Calculated properties

hybrid DFT (HSE06) run on (100) LuFeO3 orthoferrite surface, 5.5 Å thick (remark: doubtful: the result may have an error that comes from the set-up or the analysis) finished: largest single-site spin moment (m_max) = 4.001 μ_B
hybrid DFT (HSE06) run on Gd2ZrO5 (space group Cmcm), (001) surface, 5.4 Å film finished: calculated energy band gap = 3.52 eV
hybrid DFT (HSE06) run on Na4CdAs2 (space group R-3m, No. 166) finished: lattice constant a = 5.135 Å, c-axis length = 26.38 Å, crystallographic density D_x = 2.929 g cm⁻³, average nearest-neighbor distance ⟨d_NN⟩ = 2.779 Å, minimum nearest-neighbour distance = 2.491 Å
DFT (PBEsol) run on Ba5Rh2Au (space group Fmmm, No. 69), neutral rhodium vacancy (site 2 of 2), 32-atom supercell, elemental reference states finished: E_f = 0.49 eV
vdW-DF2 run on Cu3SbS4 (space group P-43m) finished: mean density of states in a window of roughly ±0.4 eV centred on E_F = 0.338 states/eV per atom
hybrid DFT (HSE06) run on NiAs-type BaO finished: formation enthalpy = -2.53 eV/atom; vs measured: BaO (Fm-3m): formation enthalpy = -2.868 eV/atom
hybrid DFT (HSE06) run on Ag2CdGeTe4 (space group I-42m, No. 121), gallium at the germanium position, on 1 of 4 sublattice sites (remark: doubtful) finished: calculated largest E_g near the Fermi energy = 0.560 eV
DFT (PBEsol) run on (100) HfZrSn surface (space group P4/nmm, No. 129), 8.2 Å thick finished: work function Φ = 3.96 eV
DFT (r2SCAN) run on Mg4Sn3Ge3O16 (space group P3m1, No. 156) finished: lattice constant a = 6.000 Å, c-axis length = 9.359 Å
r2SCAN+D3(BJ) run on NbSn2Te4Se2 (space group C2/m, No. 12) finished: average distance d_avg from Te to the 3 nearest atoms = 2.901 Å
DFT (LDA) run on (10-11) Sr2CN2F2 surface (space group P-3m1, No. 164), 9.6 Å thick finished: surface energy per unit area = 0.46 J m⁻²
AM05 run on (100) CaCu2Al2 surface (space group P4/nmm, No. 129), 8.3 Å thick finished: surface energy per unit area = 1.28 J m⁻²
DD-RSH-CAM run on InNbO4 (space group P2/c) finished: calculated largest E_g near the Fermi energy = 6.021 eV, calculated E_LUMO − E_HOMO = 6.021 eV
DFT (r2SCAN) run on Sr3TaAl2O9 (space group P-3m1), Si substituting for Al, 1 in 6 finished: mean density of states in a window of roughly ±0.4 eV centred on E_F = 0.304 states/eV per atom
DFT (PBEsol) run on Pt4Ni3Sn (space group I4/mmm, No. 139) (remark: without LO-TO splitting) finished: highest optical phonon frequency at Γ = 244 cm^-1
HISS+SOC run on YCuSTe (space group P21/c), (010) surface, 11.0 Å film finished: calculated energy band gap = 1.27 eV
r2SCAN+D3(BJ) run on Y3AlO6 (space group R-3, No. 148), neutral interstitial lithium atom, 40-atom supercell, elemental reference states (remark: doubtful: it includes the strain energy of another functional's geometry) finished: E_f = 1.93 eV
PET-MAD-S 1.6 (machine-learned potential) run on Sn4Hg2SeS2Te3 (space group Pm, No. 6) finished: formation enthalpy = -0.28 eV/atom
DFT (r2SCAN) run on (110) Hf5VRu4 surface (space group P4/mmm, No. 123), 4.5 Å thick (remark: not the ground state; doubtful) finished: work function Φ = 4.00 eV
HISS run on Ag2CdSnSTe3 (space group Cm, No. 8) (remark: doubtful) finished: calculated largest E_g near the Fermi energy = 1.017 eV
GFN1-xTB (tight binding) run on 4H-SiC (space group P63mc), As substituting for C (site 2 of 2), 25% As finished: calculated E_LUMO − E_HOMO = 0.000 eV
hybrid DFT (HSE06) run on Ca3Hg2As3P (space group Cm, No. 8) finished: formation enthalpy = -0.77 eV/atom
hybrid DFT (HSE06) run on B2 VRu (space group Pm-3m, No. 221), zirconium at the vanadium position, on 1 of 16 sublattice sites finished: mean density of states in a window of roughly ±0.4 eV centred on E_F = 0.936 states/eV per atom
PET-OMat-S (machine-learned potential) run on VFeCo4B8 (space group C2/m) finished: formation enthalpy = -0.39 eV/atom
DFT (PBEsol) run on Sc2CoSiGe (space group C2/m), Zr substituting for Sc (6-fold site), 1 in 12 finished: mean density of states in a window of roughly ±0.4 eV centred on E_F = 0.650 states/eV per atom
DFT (r2SCAN) run on Ta2Fe7NiRh2 (space group Pm, No. 6), distant dopant pair (remark: doubtful) finished: pair association energy (negative favors association) = -0.057 eV
DFT (PBEsol) run on Ta2W4Mo (space group Cm) finished: formation enthalpy = -0.09 eV/atom
r2SCAN+D3(BJ)-ATM run on ZnIn2VO6 (space group P1, No. 1) finished: largest single-site spin moment (m_max) = 0.817 μ_B
DFT (PBEsol) run on UPb2 (space group Cmmm, No. 65) finished: calculated energy band gap = 0.00 eV
DFT (PBEsol) run on HfMoGa6 (space group P4/mmm, No. 123), neutral gallium-on-molybdenum antisite, supercell of 32 atoms finished: mean density of states in a window of roughly ±0.4 eV centred on E_F = 0.358 states/eV per atom
hybrid DFT (HSE06) run on (110) wolframite-type FeMoO4 surface, 3.6 Å thick finished: net magnetization = 0.67 μB/atom
DFT (PBEsol) run on ordered Ba0.75Sr0.25Mg2 (space group P3m1, No. 156), potassium at the barium position (next to 3 Ba, 12 Mg and 1 Sr), on 1 of 9 sublattice sites finished: substitutional energy = 0.73 eV